RPA@r2SCAN predicts that V3CoIr2 (C2/m) has a formation energy per atom of -0.4 eV/atom.
PET-MAD-S 1.6 (machine-learned potential) gives MgGaInSe₂Te₂ (#5) a formation energy per atom of -0.8 eV/atom.
r2SCAN predicts that ZrAuCd₄ (#191) has a formation energy per atom of -0.1 eV/atom.
PBEsol gives MnNbVO₆ (#1) a formation energy per atom of -2.3 eV/atom.
HSE06 predicts that ZrTiC (#189) (remark: doubtful: it includes the strain energy of another functional's geometry) has a formation energy per atom of -0.4 eV/atom.
PBEsol predicts that Sn2F3Cl (Cmcm) has a formation energy per atom of -1.9 eV/atom.
vdW-DF2 gives Mg₂RhAu₄ (#139) a formation energy per atom of -0.4 eV/atom.
HSE06 predicts that MgZn₈ (#139) has a formation energy per atom of 0.0 eV/atom.